{"formula": "monoclinic K₃YAc₂O₆", "sg": "C2/m", "xc": "r²SCAN", "mean Bader basin volume (K) [Å³]": 20.1, "mean Bader basin volume (Y) [Å³]": 13.1, "mean Bader basin volume (Ac) [Å³]": 22.5, "mean Bader basin volume (O) [Å³]": 17.7}
{"formula": "triclinic Rb₂In₂B₂P₄O₁₆(OH)₂", "sg": "P1̄", "xc": "r²SCAN", "mean Bader basin volume (Rb) [Å³]": 24.8, "mean Bader basin volume (In) [Å³]": 11.5, "mean Bader basin volume (H) [Å³]": 2.5, "mean Bader basin volume (B) [Å³]": 1.1, "mean Bader basin volume (P) [Å³]": 2.8, "mean Bader basin volume (O) [Å³]": 15.6}
{"formula": "orthorhombic BaCaGe₃", "sg": "Cmcm", "xc": "r²SCAN", "mean Bader basin volume (Ba) [Å³]": 27.9, "mean Bader basin volume (Ca) [Å³]": 15.5, "mean Bader basin volume (Ge) [Å³]": 31.1}
{"formula": "monoclinic RbAgPuCl₅", "sg": "C2/c", "xc": "r2SCAN+U", "mean Bader basin volume (Rb) [Å³]": 30.0, "mean Bader basin volume (Ag) [Å³]": 24.6, "mean Bader basin volume (Pu) [Å³]": 20.6, "mean Bader basin volume (Cl) [Å³]": 35.3}
{"formula": "MnFePd4", "sg": "Cmmm", "xc": "r²SCAN", "mean Bader basin volume (Mn) [Å³]": 10.4, "mean Bader basin volume (Fe) [Å³]": 10.8, "mean Bader basin volume (Pd) [Å³]": 16.4}
{"formula": "monoclinic Sr₁₀Cu₅WMo₄O₃₀", "sg": "C2/m", "xc": "r2SCAN+U", "mean Bader basin volume (Sr) [Å³]": 15.8, "mean Bader basin volume (Cu) [Å³]": 8.7, "mean Bader basin volume (W) [Å³]": 8.3, "mean Bader basin volume (Mo) [Å³]": 8.2, "mean Bader basin volume (O) [Å³]": 12.5}
{"formula": "orthorhombic CsKHfO₃", "sg": "Cmcm", "xc": "r²SCAN", "mean Bader basin volume (Cs) [Å³]": 35.8, "mean Bader basin volume (K) [Å³]": 18.6, "mean Bader basin volume (Hf) [Å³]": 11.5, "mean Bader basin volume (O) [Å³]": 17.9}
{"formula": "trigonal CsKGeF₆", "sg": "P312", "xc": "r²SCAN", "mean Bader basin volume (Cs) [Å³]": 38.4, "mean Bader basin volume (K) [Å³]": 19.9, "mean Bader basin volume (Ge) [Å³]": 5.5, "mean Bader basin volume (F) [Å³]": 16.8}
{"formula": "tetragonal TiPd₆Ag", "sg": "P4/mmm", "xc": "r²SCAN", "mean Bader basin volume (Ti) [Å³]": 9.4, "mean Bader basin volume (Pd) [Å³]": 16.1, "mean Bader basin volume (Ag) [Å³]": 15.3}
{"formula": "orthorhombic Zr₂Ru", "sg": "Cmcm", "xc": "r²SCAN", "mean Bader basin volume (Zr) [Å³]": 16.6, "mean Bader basin volume (Ru) [Å³]": 24.1}
{"formula": "tetragonal Ni₈Si", "sg": "I4/mmm", "xc": "r²SCAN", "mean Bader basin volume (Ni) [Å³]": 10.5, "mean Bader basin volume (Si) [Å³]": 10.6}
{"formula": "orthorhombic ScPd₅", "sg": "Cmmm", "xc": "r²SCAN", "mean Bader basin volume (Sc) [Å³]": 9.7, "mean Bader basin volume (Pd) [Å³]": 16.6}